First-principles data

Calculations on Cr₂MoS₂Se₄ (P3m1, #156) with rVV10 yield a lowest photon energy hν with α ≥ 10 μm⁻¹ of 1.205 eV, an optical reflectivity at a wavelength of 589 nm of 45.55 %, a refractive index at 589 nm of 4.477, an extinction coefficient k at 589 nm of 1.701, a refractive index at 193 nm of 1.181 and an extinction coefficient k at 193 nm of 1.720.
With r²SCAN, we obtain for Na₃Ag₃Sb₂ (R3̄m, #166) a lowest photon energy hν with α ≥ 10 μm⁻¹ of 1.349 eV, an optical reflectivity at a wavelength of 589 nm of 49.77 %, a refractive index at 589 nm of 3.934, an extinction coefficient k at 589 nm of 2.642, a refractive index at 193 nm of 0.888 and an extinction coefficient k at 193 nm of 1.578.
With LDA, we obtain for krypton (Fm3̄m, #225) (pressure: 6 GPa) a lowest photon energy hν with α ≥ 10 μm⁻¹ of 8.350 eV, an optical reflectivity at a wavelength of 589 nm of 7.736 %, a refractive index at 589 nm of 1.771, an extinction coefficient k at 589 nm of 0.000, a refractive index at 193 nm of 2.003 and an extinction coefficient k at 193 nm of 0.000. Experiment gives Kr (solid, Fm-3m) at ambient pressure a refractive index of 1.367 (at 589 nm, 67 K).
With TASK, we obtain for ruthenium tetroxide (C2/c, #15) a lowest photon energy hν with α ≥ 10 μm⁻¹ of 3.092 eV, an optical reflectivity at a wavelength of 589 nm of 20.38 %, a refractive index at 589 nm of 2.646, an extinction coefficient k at 589 nm of 0.000, a refractive index at 193 nm of 1.877 and an extinction coefficient k at 193 nm of 1.432.
With rev-vdW-DF2, we obtain for SnPb₅O₈ (P1̄, #2) a lowest photon energy hν with α ≥ 10 μm⁻¹ of 2.514 eV, an optical reflectivity at a wavelength of 589 nm of 23.33 %, a refractive index at 589 nm of 2.869, an extinction coefficient k at 589 nm of 0.000, a refractive index at 193 nm of 1.596 and an extinction coefficient k at 193 nm of 1.395.
With GGA-PBEsol, we obtain for Ba₃In₂O₆ (I4/mmm, #139) ((001) biaxial strain, ε = -2.4%) a lowest photon energy hν with α ≥ 10 μm⁻¹ of 3.843 eV, an extinction coefficient k at 589 nm of 0.379, a refractive index at 193 nm of 2.313 and an extinction coefficient k at 193 nm of 1.251.
Calculations on Cs₂CdSbH (P2₁/m, #11) (in the Cs₂CdAsH lattice) with GGA-PBEsol yield a lowest photon energy hν with α ≥ 10 μm⁻¹ of 1.619 eV, an optical reflectivity at a wavelength of 589 nm of 30.19 %, a refractive index at 589 nm of 3.113, an extinction coefficient k at 589 nm of 0.958, a refractive index at 193 nm of 1.121 and an extinction coefficient k at 193 nm of 1.321.
With TASK, we obtain for magnesium telluride (F4̄3m, #216) a lowest photon energy hν with α ≥ 10 μm⁻¹ of 5.482 eV, an optical reflectivity at a wavelength of 589 nm of 12.02 %, a refractive index at 589 nm of 2.062, an extinction coefficient k at 589 nm of 0.000, a refractive index at 193 nm of 3.288 and an extinction coefficient k at 193 nm of 2.167.